{"compound": "Co₉Al₇", "space_group": "Pm3̄m", "method": "r2SCAN meta-GGA", "shear modulus G [GPa]": 120, "Young's modulus [GPa]": 295}
{"compound": "MgAg₂SiPo₄", "space_group": "I4̄", "method": "r2SCAN meta-GGA", "shear modulus G [GPa]": 11, "Young's modulus [GPa]": 29}
{"compound": "Sc₂CuN", "space_group": "P4/nmm", "method": "r2SCAN meta-GGA", "shear modulus G [GPa]": 79, "Young's modulus [GPa]": 198}
{"compound": "Y3InCN", "space_group": "P63mc", "method": "r2SCAN meta-GGA", "shear modulus G [GPa]": 53, "Young's modulus [GPa]": 133}
{"compound": "Nb₃TeIBr₃Cl₃", "space_group": "P3m1", "method": "r2SCAN+rVV10", "shear modulus G [GPa]": 15, "Young's modulus [GPa]": 38}
{"compound": "Li2Sr2Ca2Ge2Te4Se3", "space_group": "R-3m", "method": "r2SCAN+rVV10", "shear modulus G [GPa]": 15, "Young's modulus [GPa]": 39}
{"compound": "spinel ZnIn₂O₄", "method": "r2SCAN meta-GGA", "shear modulus G [GPa]": 64, "Young's modulus [GPa]": 170}
{"compound": "W3Al", "space_group": "Fm-3m", "method": "r2SCAN meta-GGA", "shear modulus G [GPa]": 73, "Young's modulus [GPa]": 200}
{"compound": "ScIr₃B", "space_group": "P6₃/mmc", "method": "r2SCAN meta-GGA", "shear modulus G [GPa]": 99, "Young's modulus [GPa]": 263}
{"compound": "Hf3ZrC4", "space_group": "R-3m", "method": "r2SCAN meta-GGA", "shear modulus G [GPa]": 189, "Young's modulus [GPa]": 449}
{"compound": "Tl₄BaS₇", "space_group": "Pmn2₁", "method": "r2SCAN+rVV10", "shear modulus G [GPa]": 8, "Young's modulus [GPa]": 21}
{"compound": "NiGeO₃", "space_group": "C2/m", "method": "r2SCAN+U", "shear modulus G [GPa]": 73, "Young's modulus [GPa]": 190}